At the r2SCAN level, N6NbY5 (space group C2/m, #12) shows an enthalpy of formation of -1.81 eV per atom.

At the r2SCAN level, Mn4NbV (space group F-43m, #216) shows a real relative permittivity (n² − k²) at 633 nm of 2.9 and an imaginary dielectric function ε_2(633 nm) of 31.

At the r2SCAN level, CuSrZn (space group P-6m2, #187) shows an interband contribution to ε_2 at 0.5 eV of 60, an interband contribution to ε_2 at 0.75 eV of 21, an interband contribution to ε_2 at 1 eV of 9.1, an interband contribution to ε_2 at 1.25 eV of 12, an interband contribution to ε_2 at 1.5 eV of 21 and an interband contribution to ε_2 at 2 eV of 8.2.

At the HSE06 level, wurtzite BeS shows a calculated bandgap of 4.65 eV. Experiment gives BeS (F-43m) a band gap of 5.5 eV.

According to r2SCAN, SrCa2Cu2Ge2 (space group R-3m) has a Cu 3d PDOS per atom integrated over occupied states of 9.8, a band center ε_3d − E_F of occupied Cu states of -2.95 eV, a Ge 4s PDOS per atom integrated over occupied states of 1.7, a band center ε_4s − E_F of occupied Ge states of -8.40 eV, a Ge 4p PDOS per atom integrated over occupied states of 4.1 and a band center ε_4p − E_F of occupied Ge states of -2.06 eV.

According to r2SCAN, Al6CrZr (space group P4/mmm, #123) has a real relative permittivity (n² − k²) at 633 nm of 9.3 and an imaginary dielectric function ε_2(633 nm) of 24.

At the r2SCAN level, AlB2-type B2Nb (space group P6/mmm, #191) shows an avg. Bader charge (Nb) of 1.41 e and an avg. Bader charge (B) of -0.71 e.

According to r2SCAN, Ba2In3MgZn4 (space group P-4m2, #115) has an unscreened intraband plasma energy of 4.50 eV, an unscreened plasma energy (minimum over polarisation directions) of 4.17 eV, a lowest plasmon frequency of 10.45 eV, a localised surface plasmon Q factor (−ε_1/ε_2) for 633 nm light of 0.10, an α_s (opaque sample) of 39 % and a light transmittance τ_v of a 10 nm layer of 25 %.

According to r2SCAN+rVV10, AsCdCl6K (space group P312, #149) has an enthalpy of formation of -1.35 eV per atom.

According to r2SCAN, 9R Cu has an interband contribution to ε_2 at 0.5 eV of 7.6, an interband contribution to ε_2 at 0.75 eV of 7.0, an interband contribution to ε_2 at 1 eV of 2.8, an interband contribution to ε_2 at 1.25 eV of 2.2, an interband contribution to ε_2 at 1.5 eV of 2.6 and an interband contribution to ε_2 at 2 eV of 12.

At the r2SCAN level, PaRhS3Tl (space group Cmcm, #63) shows an avg. Bader charge (Tl) of 0.66 e, an avg. Bader charge (Rh) of -0.02 e, an avg. Bader charge (Pa) of 2.14 e and an avg. Bader charge (S) of -0.93 e.

At the r2SCAN+rVV10 level, C14H24FeKN8 (space group I4/m, #87) shows a N 2p PDOS per atom integrated over occupied states of 3.3, a band center ε_2p − E_VBM of occupied N states of -3.14 eV, a H 1s PDOS per atom integrated over occupied states of 0.6 and a band center ε_1s − E_VBM of occupied H states of -5.37 eV.